{"formula": "BN", "case": "Si incorporated on the B sublattice (Si_{B}) in a sheet, +1.6% in-plane biaxial strain, 1 in 16 substituted", "xc": "MACE-MPA-0 (machine-learned potential)", "substitution energy E_sub [eV]": 2.15}
{"formula": "LaFeSi", "sg": "P4/nmm", "case": "Mn substituting for Fe, 1 in 8", "xc": "PBEsol", "substitution energy E_sub [eV]": 0.48}
{"formula": "GaAlAs2", "sg": "Cm", "case": "Si substituting for Ga (site 2 of 2), 1 in 9", "xc": "PET-MAD-S 1.6 (machine-learned potential)", "substitution energy E_sub [eV]": 0.81}
{"formula": "GeSi2N4", "sg": "P21/m", "case": "vanadium incorporated on the Si sublattice (site 1 of 2), 1 out of 8", "xc": "RPBE", "remark": "doubtful: it includes the strain energy of another functional's geometry", "substitution energy E_sub [eV]": 1.53}
{"formula": "Cu2SeTe", "sg": "Pmm2", "case": "In substituting for Cu (8-fold site), 1 in 16", "xc": "r²SCAN", "remark": "doubtful: it includes the strain energy of another functional's geometry", "substitution energy E_sub [eV]": -0.71}
{"formula": "Bi4S3Te3", "case": "I substituting for S (3-fold site) in a sheet, 1 in 6", "xc": "PBE", "substitution energy E_sub [eV]": 0.00}
{"formula": "gallium scandium nitride (Ga2ScN3)", "sg": "P63mc", "case": "Si incorporated on the N sublattice (Si_{N}) (next to 3 Ga and 1 Sc), 1 out of 24", "xc": "r²SCAN", "substitution energy E_sub [eV]": 4.35}
{"formula": "Sn2Ge3Si3", "sg": "P3m1", "case": "Ga incorporated on the Ge sublattice (Ga_{Ge}) (site 3 of 3), 1 out of 12", "xc": "PBEsol", "substitution energy E_sub [eV]": 0.08}
{"formula": "Zr2CS MAX phase", "sg": "P63/mmc", "case": "N incorporated on the S sublattice (N_{S}), 1 out of 8", "xc": "PET-OMat-S (machine-learned potential)", "substitution energy E_sub [eV]": 1.49}
{"formula": "GeSi3", "sg": "Fmm2", "case": "As substituting for Ge, 1 in 8", "xc": "MACE-MPA-0 (machine-learned potential)", "substitution energy E_sub [eV]": 0.09}
{"formula": "Al4PAs2Sb", "sg": "P-42m", "case": "Si incorporated on the P sublattice (Si_{P}), 1 out of 8", "xc": "PBE+D3(BJ)", "remark": "doubtful: it includes the strain energy of another functional's geometry", "substitution energy E_sub [eV]": 2.11}
{"formula": "gallium aluminum nitride (Ga3AlN4)", "sg": "P3m1", "case": "C incorporated on the N sublattice (C_{N}) (site 1 of 4), 1 out of 16", "xc": "PBE", "remark": "doubtful: it includes the strain energy of another functional's geometry", "substitution energy E_sub [eV]": 3.70}
{"formula": "Ti-Nb-Co compound TiNbCo4", "sg": "F-43m", "case": "Sn incorporated on the Nb sublattice (Sn_{Nb}), 1 out of 4", "xc": "PBEsol", "substitution energy E_sub [eV]": 0.27}
{"formula": "PdPt3Ge2Si2", "sg": "Pm", "case": "Ga incorporated on the Si sublattice (Ga_{Si}) (8-fold site), 1 out of 8", "xc": "PBE", "remark": "doubtful: it includes the strain energy of another functional's geometry", "substitution energy E_sub [eV]": -0.21}
{"formula": "BeO", "sg": "P42/mnm", "case": "B substituting for Be, 1 in 16", "xc": "MACE-MPA-0 (machine-learned potential)", "substitution energy E_sub [eV]": 2.20}
{"formula": "Al5GaN4As2", "sg": "P3m1", "case": "C incorporated on the N sublattice (C_{N}) (site 1 of 4), 1 out of 16", "xc": "PBE", "remark": "doubtful", "substitution energy E_sub [eV]": 1.46}